Computed values

crystal & space group & case & method & remark & result & expt. \\
\hline
tetragonal CuRuNb & #107 & - & GGA-PBEsol & - & density of electronic states g(E) within roughly 0.2 eV on either side of the Fermi level 0.717 states/eV per atom; ⟨vF⟩ 2.081 10⁵ m/s; arithmetic mean of the Voigt and Reuss shear moduli 61.04 GPa; Young's modulus (Voigt–Reuss–Hill average) 167.7 GPa; elastic tensor component C11 261.6 GPa; elastic tensor component C12 238.0 GPa & - \\
Ru2CoAl3 & P4/nmm & - & r²SCAN & - & density of electronic states g(E) within roughly 0.4 eV on either side of the Fermi level 0.615 states/eV per atom & - \\
monoclinic Hf₅YN₆ & #12 & neutral nitrogen vacancy (site 2 of 2), pure-element reservoirs, 36-atom supercell & r²SCAN & doubtful & energy of formation 3.71 eV & - \\
tetragonal Ni₁₄MnV & #123 & - & GGA-PBEsol & - & unit-cell edge length a 4.924 angstrom; length of lattice vector c 6.953 angstrom & - \\
monoclinic CdMg₂O₃ & #9 & neutral magnesium vacancy (site 2 of 2), pure-element reservoirs, 36-atom supercell & SevenNet-l3i5 (machine-learned potential) & - & energy of formation 7.63 eV & - \\
rhombohedral Te₄O₉ & #148 & bismuth atom occupying a tellurium lattice site (6-fold site), sublattice concentration 1/8 & r2SCAN+D3(BJ) & - & ΔE_sub 2.50 eV & - \\
chalcopyrite cadmium germanium phosphide & #122 & titanium atom occupying a cadmium lattice site, sublattice concentration 1/8 & MACE-MPA-0 (machine-learned potential) & - & ΔE_sub -0.39 eV & - \\
orthorhombic Al₅AuIrLa & #44 & - & GGA-PBEsol & - & formation energy per atom -0.67 eV per atom & - \\
MgZrPd & P31m & - & r²SCAN & - & density of electronic states g(E) within roughly 0.4 eV on either side of the Fermi level 0.795 states/eV per atom & - \\
orthorhombic Sn₅Nb & #51 & titanium atom occupying a niobium lattice site, sublattice concentration 1/4 & GGA-PBEsol & - & ΔE_sub -0.52 eV & - \\
CdCN2 & R-3m & Ti substituting for Cd, 1 in 16 & TASK & - & total spin magnetic moment of the cell 1.998 μB; largest local spin magnetic moment μ_spin 1.615 μB & - \\
cubic NiCo₄Nb & #216 & hafnium atom occupying a niobium lattice site, sublattice concentration 1/4 & r2SCAN+rVV10 & doubtful & total spin magnetic moment of the cell 25.1 μB & - \\
triclinic Sb₆Se₄S₂Te₃ & #2 & - & r²SCAN & doubtful: it includes the strain energy of another functional's geometry & formation energy per atom -0.17 eV per atom & - \\
tetragonal CuRhScSi₂ & #119 & - & r²SCAN & - & unit-cell edge length a 3.863 angstrom; length of lattice vector c 10.02 angstrom & - \\
(010)-oriented monoclinic Al₃InSb₄ surface & #8 & film thickness 8.9 Å & r²SCAN & - & electron affinity (EA) 3.99 eV & - \\
PtBi2 & Pnnm & (100) surface, 11.2 Å film & vdW-DF-cx & - & density of electronic states g(E) within roughly 0.2 eV on either side of the Fermi level 0.420 states/eV per atom & - \\
α-vanadium pentoxide & - & - & HSE & doubtful: it relaxed to a cell whose proportions differ from the given one's by over 8% & theoretical VBM–CBM gap 3.73 eV & band gap = 2.34 eV \\
K2PbO3 & Cmc21 & Bi substituting for Pb, 1 in 6 & r²SCAN & - & ΔE_sub 0.11 eV & - \\
Ag4Al & I4/m & - & SevenNet-l3i5 (machine-learned potential) & - & elastic tensor component C44 20.19 GPa; Voigt-Reuss-Hill Poisson ratio ν_VRH 0.423; longitudinal sound speed in the polycrystalline material 3.560 km s⁻¹; transverse elastic wave velocity in the polycrystal 1.297 km s⁻¹; θD^el 169.1 K & - \\
Ni2Cu3Al5 & Cm & - & HSE & - & density of electronic states g(E) within roughly 0.4 eV on either side of the Fermi level 0.224 states/eV per atom & - \\
trigonal Ni₃Pd₂Co₃ & #156 & silver atom occupying a nickel lattice site (site 3 of 3), dopant: Ag, 8.33% & HISS & doubtful: the cells may be in different spin or electronic states, so their differences needn't come from the stated change & density of electronic states g(E) within roughly 0.4 eV on either side of the Fermi level 0.260 states/eV per atom; degree of spin polarisation around EF -36.31 %; total spin magnetic moment of the cell 36.97 μB; largest local spin magnetic moment μ_spin 2.326 μB & - \\
(100)-oriented tetragonal Sc₄Mg₅ surface & #139 & film thickness 9.4 Å & GGA-PBEsol & - & density of electronic states g(E) within roughly 0.2 eV on either side of the Fermi level 1.160 states/eV per atom & - \\
hexagonal PdScP & #189 & - & PET-OMAD-S (machine-learned potential) & - & lowest optical phonon frequency at Γ (imaginary shown as negative) 86.48 cm^-1 & - \\
LaPtGa2 & Cmcm & (001) surface, 8.6 Å film & HSE & - & theoretical VBM–CBM gap 0.00 eV & - \\